Computed values

| compound | symmetry | theory | refractive index n (λ → ∞) | clamped-ion dielectric permittivity ε(∞) | index of refraction n for 589 nm light | long-wavelength birefringence | Δn at 589 nm | ν_d |
|---|---|---|---|---|---|---|---|---|
| CaPb2O2Br2 | C2/m | r²SCAN+rVV10 shifted to the HSE06 gap | 2.11 | 4.45 | 2.19 | 0.068 | 0.071 | 19 |